crystal; system; theory; result
TS4 of Si-N bond breaking in Si(NH2)3-NH2 (SiN_x cluster model) by NH3 in water; "3 further explicit waters, etchant at 1 mol/L, associative path; at this point: Si-N breaks"; ωB97M-V/SMD//B3LYP-D4; "WBI of the Si–N bond to the leaving group 0.19; IAO-derived charge of the silicon center 1.70 e; IAO atomic charge on the departing N atom -0.81 e"
third transition state in the aqueous cleavage of the Si-N bond of Si(CH2SiH3)(OH)2-NHSiH3 (a cluster model of SiCN) by F⁻ with NH4⁺; "3 further explicit waters, etchant at 1 mol/L, its parts already together, associative path; at this point: H transfer"; ωB97M-V/SMD//B3LYP-D4; "WBI of the Si–N bond to the leaving group 0.34; IAO-derived charge of the silicon center 1.77 e; IAO atomic charge on the departing N atom -0.94 e"
third intermediate in the aqueous cleavage of the Si-N bond of Si(NHSiH3)F2-NHSiH3 (a cluster model of silicon nitride) by HF with HCl; "3 further explicit waters, etchant at 1 mol/L, its parts already together, associative path; at this point: adduct"; ωB97M-V/SMD//B3LYP-D4; "WBI of the Si–N bond to the leaving group 0.59; IAO-derived charge of the silicon center 1.99 e; IAO atomic charge on the departing N atom -0.98 e"
first intermediate of Si-N bond cleavage in the SiCN cluster model Si(CH3)(NH2)2-NHSiH3 by H3PO4 in the presence of H3O⁺ in aqueous solution; "3 further explicit waters, etchant at 1 mol/L, its parts already together, associative path; at this point: adduct"; ωB97M-V/SMD//B3LYP-D4; "WBI of the Si–N bond to the leaving group 0.82; IAO-derived charge of the silicon center 1.67 e; IAO atomic charge on the departing N atom -1.17 e; Si-O WBO (newly formed bond) 0.61"
second transition state in the aqueous cleavage of the Si-N bond of Si(NHSiH3)(OH)2-NHSiH3 (a cluster model of silicon nitride) by acid hydrolysis with H3O⁺; "3 further explicit waters, etchant at 1 mol/L, associative path; at this point: H transfer"; ωB97M-V/SMD//B3LYP-D4; "WBI of the Si–N bond to the leaving group 0.42; IAO atomic charge on the departing N atom -0.93 e"
TS1 of aqueous Si-N scission by OH⁻ (silicon nitride modeled as the cluster Si(OH)3-NHSiH3); "2 further explicit waters, etchant at 1 mol/L, associative path; at this point: Si-O forms"; ωB97M-V/SMD//B3LYP-D4; "WBI of the Si–N bond to the leaving group 0.75; IAO-derived charge of the silicon center 1.85 e; IAO atomic charge on the departing N atom -1.20 e; WBI(Si–O, forming) 0.20"
second transition structure in the aqueous cleavage of the Si-N bond of Si(CH3)2(NH2)-NHSiH3 (a cluster model of SiCN) by HF2⁻ in the presence of NH4⁺; "3 further explicit waters, etchant at 1 mol/L, its parts already together, associative path; at this point: H transfer"; ωB97M-V/SMD//B3LYP-D4; "WBI of the Si–N bond to the leaving group 0.64; IAO-derived charge of the silicon center 1.62 e; IAO atomic charge on the departing N atom -1.03 e"
the second intermediate in the aqueous cleavage of the Si-N bond of Si(NH2)2(OH)-NHSiH3 (a cluster model of silicon nitride) by HF; "6 further explicit waters, etchant at 1 mol/L, associative path; at this point: adduct"; ωB97M-V/SMD//B3LYP-D4; "WBI of the Si–N bond to the leaving group 0.76; IAO-derived charge of the silicon center 1.76 e; IAO atomic charge on the departing N atom -1.18 e"
the first intermediate in the aqueous cleavage of the Si-N bond of SiF3-NHSi(CH3)3 (a cluster model of SiCN) by H3PO4; "3 further explicit waters, etchant at 1 mol/L, associative path; at this point: adduct"; ωB97M-V/SMD//B3LYP-D4; "WBI of the Si–N bond to the leaving group 0.83; IAO-derived charge of the silicon center 1.96 e; IAO atomic charge on the departing N atom -1.18 e; Si-O WBO (newly formed bond) 0.45"
the first intermediate in the aqueous cleavage of the Si-N bond of Si(NHSiH3)F2-NHSiH3 (a cluster model of silicon nitride) by H2PO4⁻; "3 further explicit waters, etchant at 1 mol/L, associative path; at this point: adduct"; ωB97M-V/SMD//B3LYP-D4; "WBI of the Si–N bond to the leaving group 0.72; IAO-derived charge of the silicon center 1.85 e; IAO atomic charge on the departing N atom -1.17 e; Si-O WBO (newly formed bond) 0.59"
the first transition state in the aqueous cleavage of the Si-N bond of SiF3-NHSiH3 (a cluster model of silicon nitride) by acid hydrolysis with H3O⁺; "1 further explicit water, etchant at 1 mol/L, associative path; at this point: Si-O forms"; ωB97M-V/SMD//B3LYP-D4; "WBI of the Si–N bond to the leaving group 0.65; IAO-derived charge of the silicon center 2.12 e; IAO atomic charge on the departing N atom -1.01 e; WBI(Si–O, forming) 0.07"
second intermediate minimum along the reaction coordinate for Si–N scission by HF in the water-solvated silicon nitride model cluster Si(NH2)3-NH2; "1 further explicit water, etchant at 1 mol/L, associative path; at this point: adduct"; ωB97M-V/SMD//B3LYP-D4; "WBI of the Si–N bond to the leaving group 0.38; IAO-derived charge of the silicon center 1.77 e; IAO atomic charge on the departing N atom -0.77 e; Si-F WBO (newly formed bond) 0.48"
intermediate along the aqueous pathway breaking the Si–N bond of the Si3N4 model cluster SiF3-NHSiH3 with HF; "no further explicit waters, etchant at 1 mol/L, associative path; at this point: adduct"; ωB97M-V/SMD//B3LYP-D4; "WBI of the Si–N bond to the leaving group 0.46; IAO-derived charge of the silicon center 2.08 e; IAO atomic charge on the departing N atom -0.95 e"
TS2 of Si-N scission by H3PO4(aq) (silicon nitride modeled as the cluster SiF3-N(SiH3)2); "6 further explicit waters, etchant at 1 mol/L, associative path; at this point: H transfer"; ωB97M-V/SMD//B3LYP-D4; "WBI of the Si–N bond to the leaving group 0.61; IAO-derived charge of the silicon center 1.98 e; IAO atomic charge on the departing N atom -1.21 e"
fifth transition state in the aqueous cleavage of the Si-N bond of SiF2-NH in the ring SiF2NH(SiH2NH) (a cluster model of silicon nitride) by H3PO4; "3 further explicit waters, etchant at 1 mol/L, associative path; at this point: Si-N breaks"; ωB97M-V/SMD//B3LYP-D4; "WBI of the Si–N bond to the leaving group 0.08; IAO-derived charge of the silicon center 1.94 e; IAO atomic charge on the departing N atom -1.02 e"
TS3 for Si–N cleavage in SiF3-NHSiF3 (Si3N4 cluster model) by H3PO4 in water; "3 further explicit waters, etchant at 1 mol/L, associative path; at this point: H transfer"; ωB97M-V/SMD//B3LYP-D4; "WBI of the Si–N bond to the leaving group 0.52; IAO-derived charge of the silicon center 1.93 e; IAO atomic charge on the departing N atom -1.11 e"
first transition state for breaking the Si-N bond between Si(NHSiH3)2(NH2) and NH2 (SiN cluster model) by HF together with HCl in aqueous solution; "3 further explicit waters, etchant at 1 mol/L, its parts already together, associative path; at this point: Si-F forms"; ωB97M-V/SMD//B3LYP-D4; "WBI of the Si–N bond to the leaving group 0.59; IAO-derived charge of the silicon center 1.79 e; IAO atomic charge on the departing N atom -0.79 e; WBI(Si–F, forming) 0.10"
fourth intermediate in the aqueous cleavage of the Si-N bond of SiF3-NHSiH3 (a cluster model of silicon nitride) by HF2⁻ with NH4⁺; "3 further explicit waters, etchant at 1 mol/L, its parts already together, associative path; at this point: adduct"; ωB97M-V/SMD//B3LYP-D4; "WBI of the Si–N bond to the leaving group 0.42; IAO-derived charge of the silicon center 1.96 e; IAO atomic charge on the departing N atom -0.94 e; Si-O WBO (newly formed bond) 0.52"
TS1 of aqueous Si-N scission by HF2⁻ (silicon nitride modeled as the cluster SiF3-N(SiH3)2); "2 further explicit waters, etchant at 1 mol/L, associative path; at this point: Si-F forms and H transfer"; ωB97M-V/SMD//B3LYP-D4; "WBI of the Si–N bond to the leaving group 0.81; IAO-derived charge of the silicon center 2.04 e; IAO atomic charge on the departing N atom -1.35 e; WBI(Si–F, forming) 0.12"
second intermediate in the aqueous cleavage of the Si-N bond of the SiCN model cluster SiF3-N(CH3)2 by HF in the presence of H3O⁺; "3 further explicit waters, etchant at 1 mol/L, its parts already together, associative path; at this point: adduct"; ωB97M-V/SMD//B3LYP-D4; "WBI of the Si–N bond to the leaving group 0.46; IAO-derived charge of the silicon center 1.97 e; IAO atomic charge on the departing N atom -0.47 e; Si-O WBO (newly formed bond) 0.42"
fourth transition state in the aqueous cleavage of the Si-N bond of Si(NH2)2-NH in the ring Si(NH2)2NH(SiH2NH)3 (a cluster model of silicon nitride) by water (helped by H3PO4); "3 further explicit waters, etchant at 1 mol/L, associative path; at this point: H transfer"; ωB97M-V/SMD//B3LYP-D4; "WBI of the Si–N bond to the leaving group 0.63; IAO-derived charge of the silicon center 1.69 e; IAO atomic charge on the departing N atom -1.15 e"
second intermediate of the Si(NHSiH3)(NH2)2–NH2 cluster (modelling silicon nitride) during hydrolytic cleavage of its Si–N bond in water; "3 further explicit waters, in pure water, associative path; at this point: adduct"; ωB97M-V/SMD//B3LYP-D4; "WBI of the Si–N bond to the leaving group 0.37; Si-O WBO (newly formed bond) 0.57"
the third intermediate in the aqueous cleavage of the Si-N bond of SiF3-NHCH3 (a cluster model of SiCN) by water (helped by H3PO4); "3 further explicit waters, etchant at 1 mol/L, associative path; at this point: adduct"; ωB97M-V/SMD//B3LYP-D4; "WBI of the Si–N bond to the leaving group 0.47; IAO-derived charge of the silicon center 1.94 e; IAO atomic charge on the departing N atom -0.62 e"
the first transition state in the aqueous cleavage of the Si-N bond of Si(NH2)(OH)2-N(SiH3)2 (a cluster model of silicon nitride) by water (helped by NH3); "3 further explicit waters, etchant at 1 mol/L, associative path; at this point: Si-O forms and H transfer"; ωB97M-V/SMD//B3LYP-D4; "WBI of the Si–N bond to the leaving group 0.68; IAO-derived charge of the silicon center 1.77 e; IAO atomic charge on the departing N atom -1.33 e; WBI(Si–O, forming) 0.42"
silicon nitride cluster model Si(NHSiH3)F2-NHSiH3 in the second intermediate state of its Si–N bond-breaking reaction with aqueous H2F3⁻; "3 further explicit waters, etchant at 1 mol/L, associative path; at this point: adduct"; ωB97M-V/SMD//B3LYP-D4; "WBI of the Si–N bond to the leaving group 0.81; IAO-derived charge of the silicon center 1.94 e; IAO atomic charge on the departing N atom -1.19 e"
first transition state for Si-N bond breaking in silicon nitride wet etching (cluster model Si(NHSiH3)F2-NHSiH3, aqueous, H2O attack assisted by NH3); "3 further explicit waters, etchant at 1 mol/L, associative path; at this point: Si-O forms and H transfer"; ωB97M-V/SMD//B3LYP-D4; "WBI of the Si–N bond to the leaving group 0.81; IAO-derived charge of the silicon center 1.93 e; IAO atomic charge on the departing N atom -1.20 e; WBI(Si–O, forming) 0.10"
TS3 for Si–N cleavage in Si(NH2)3-NH2 (Si3N4 cluster model) by NH3 in water; "3 further explicit waters, etchant at 1 mol/L, associative path; at this point: H transfer"; ωB97M-V/SMD//B3LYP-D4; "WBI of the Si–N bond to the leaving group 0.38; IAO-derived charge of the silicon center 1.68 e; IAO atomic charge on the departing N atom -0.76 e"
first-formed intermediate of the etch step in which aqueous HF2⁻ breaks the Si-N linkage of the silicon nitride model compound Si(OH)3-NH2; "no further explicit waters, etchant at 1 mol/L, associative path; at this point: adduct"; ωB97M-V/SMD//B3LYP-D4; "WBI of the Si–N bond to the leaving group 0.79; IAO-derived charge of the silicon center 1.86 e; IAO atomic charge on the departing N atom -1.06 e; Si-F WBO (newly formed bond) 0.46"
fourth transition state in the aqueous cleavage of the Si-N bond of Si(OH)2-NH in the ring Si(OH)2NH(SiH2NH) (a cluster model of silicon nitride) by water (helped by H3PO4); "3 further explicit waters, etchant at 1 mol/L, associative path; at this point: H transfer"; ωB97M-V/SMD//B3LYP-D4; "WBI of the Si–N bond to the leaving group 0.39; IAO-derived charge of the silicon center 1.79 e; IAO atomic charge on the departing N atom -0.95 e"